* Pt2CoPdNi4Si4 in Amm2, no. 38, +1% (001) biaxial strain: r2SCAN meta-GGA d_max from Pt to its first coordination shell 2.999 Å, relative change in the (001) interplanar spacing -0.844 %
* K3Au2Br5 in I4/mmm, no. 139: HSEsol calculated band gap 0.97 eV
* NiPtAg4Cu10 in Pm, no. 6, ε_[001] = +1.5%, uniaxial: SevenNet-l3i5 (machine-learned potential) strain energy Es 1.396 meV/atom, tension-positive uniaxial stress 2.151 GPa
* PtCuF6 in R-3, no. 148, P = 4 GPa: r2SCAN meta-GGA calculated band gap 0.00 eV
* F (fluorine) in I4/m, no. 87: r2SCAN+D3(BJ) electron effective mass 3.26 mₑ
* NbSiC2 in Pmc21, no. 26: DFT (PBEsol) formation enthalpy 0.07 eV/atom
* Ti2GaC in R3m, no. 160: DFT (PBEsol) lowest optical phonon frequency at Γ (imaginary shown as negative) 116.8 cm⁻¹
* Ti3V3MoCo in R-3, no. 148: MACE-MPA-0 (machine-learned potential) bulk elastic modulus 125 GPa
* C6H16O14 in P-1, no. 2, P = 4 GPa: HSE06+D3 calculated smallest valence-to-conduction band gap at the same k-point 7.501 eV
* Na3Ag3As2 in R-3m, +3.6% uniaxial strain along [1-100]: HSE06 hybrid DFT unit-cell parameter c 20.32 Å, D_calc 4.673 g/cm3, mean nearest-neighbour (NN) spacing 2.768 Å, minimum distance from Na to its nearest neighbors 2.928 Å, d_max from Na to its first coordination shell 3.861 Å, mean ε_trans -1.151 %
* NaTiTa2O6 in Fm-3m, no. 225: DFT (PBEsol) volume per atom 12.3 Å3/atom
* C4Cl3CoO4Si in R3, no. 146, [11-20] axis strained by +1.5%, remaining dimensions unchanged: CHGNet 0.3.0+D3(BJ) (machine-learned potential) strain energy Es 0.086 meV/atom, tension-positive uniaxial stress 0.143 GPa
* CdHgO2 in P4/nmm, no. 129: HSE06 hybrid DFT (remark: doubtful: it includes the strain energy of another functional's geometry) formation enthalpy -0.54 eV/atom
* CeBiTe in P4/nmm, no. 129: r2SCAN meta-GGA calculated band gap 0.00 eV
* Mn2N (dimanganese nitride) in P-31m, no. 162: DFT (PBEsol) magnetic moment 1.15 μ_B/atom
* Hf3TiS4Se4 in P-3m1, no. 164, +1.5% (0001) biaxial strain: rev-vdW-DF2 DOS within ~0.4 eV of EF 0.186 states/eV per atom, strain energy Es 4.213 meV/atom, half-trace of the in-plane stress tensor (compression negative) 2.071 GPa
* La3Au2Sn4 in C2/m, no. 12: PET-OMAD-S (machine-learned potential) Voigt–Reuss–Hill shear modulus 21.84 GPa, modulus of elasticity (Hill average) 58.40 GPa, ν (Hill average) 0.337, polycrystalline longitudinal elastic wave velocity vl 3.175 km/s, isotropic aggregate VS 1.575 km/s, Debye temperature derived from elastic moduli 175.6 K
* PdInCl6 in P-1, no. 2: PET-OMAD-S (machine-learned potential) (remark: without LO-TO splitting) ω_max(Γ) 306 cm⁻¹
* Rb2PbTe2 in Ibam, +1.5% biaxial strain in the (001) plane: DFT (PBEsol) calculated smallest valence-to-conduction band gap at the same k-point 1.518 eV
* BaScAgSe3 in P21/m, no. 11, +0.8% (001) biaxial strain: HSE06 hybrid DFT calculated band gap 1.54 eV
* Ba2Pd3O5 in Cmmm: PET-OMat-S (machine-learned potential) (remark: without LO-TO splitting) ω_max(Γ) 552 cm⁻¹
* Zr3TaSe8 in P2/m, no. 10: SevenNet-0 (machine-learned potential) (remark: doubtful: it includes the strain energy of another functional's geometry) E − E(R-3m ordering) 2.585 meV/atom
* Cd2Hg2Zn4SeS7 in Pm, no. 6: HSE06 hybrid DFT calculated band gap 1.73 eV
* Hg2SnSiP4 in Ama2, no. 40: r2SCAN meta-GGA formation enthalpy -0.01 eV/atom